Calculated properties

Formula; Symmetry; System; Method; Remark; Result
monoclinic HfO2; P21/c; Si on Hf's site next to Zr on Hf's site, charge +1, spin 1/2, about C1 symmetry, nucleus: Si with 5 O at 1.70 to 1.89 Å, part of the defect, 2.76 Å from the atom with the most spin; r2SCAN on HSE06 geometries; -; Voronoi spin population of the atom -0.007 electrons
densified a-SiO2; -; reaction Si-O + H2 → Si-H + H-O of one molecule with one Si-O bond, reactant geometry with the molecule by one typical bond, r(Si–O) = 1.61 Å, θ(Si–O–Si) = 142°, CN(attacked Si) = 4 O, CN(leaving O) = 2 Si; r2SCAN+rVV10; the glass is a bond-switching model; "net Bader charge of the silicon atom under attack 3.27 e; partial charge (Bader) on the leaving O -1.63 e; Bader charge on the attacking H atom of the molecule 0.02 e; q_Bader(transferred H) -0.02 e"